## alpha-quartz silicon(IV) oxide (P3221), defect pair of a B atom occupying a Si lattice site and a N atom occupying an O lattice site, charge -1, spin 1/2, about C1 symmetry, nucleus: O with 1 B at 1.47 Å and 1 Si at 1.58 Å, 2.42 Å from the atom with the most spin
r²SCAN on HSE06 geometries results
remark: in a test radical the isotropic part was over 25% off the all-electron value
isotropic ¹⁷O hyperfine coupling a: -24.4 MHz
axial ¹⁷O hyperfine coupling b (A∥ = a + 2b): -7.11 MHz

## polar orthorhombic hafnium(IV) oxide (Pca21), C atom occupying an O lattice site, charge +3, spin 1/2, on the O site with 4 Hf at a mean 2.18 Å, about C1 symmetry, nucleus: O with 4 Hf at 2.11 to 2.33 Å, 2.71 Å from the atom with the most spin
DD-PBE0 on HSE06 geometries results
remark: the electron may be partly the host's own
isotropic ¹⁷O hyperfine coupling a: -19.4 MHz
axial ¹⁷O hyperfine coupling b (A∥ = a + 2b): -5.70 MHz
quadrupole coupling eQVzz/h of ¹⁷O: -0.79 MHz
net spin on the atom (in its Voronoi cell): 0.039 electrons

## theta-aluminum(III) oxide, vacancy on the Al sublattice, charge 0, spin 3/2, on the Al site with 4 O at a mean 1.77 Å, about C2 symmetry, nucleus: O with 3 Al at 1.75 to 1.85 Å, 2.7 Å from the atom with the most spin, mean of 2 alike
r²SCAN on HSE06 geometries results
remark: the ground state is unsure; in a test radical the isotropic part was over 25% off the all-electron value
isotropic ¹⁷O hyperfine coupling a: -2.02 MHz
axial ¹⁷O hyperfine coupling b (A∥ = a + 2b): -1.53 MHz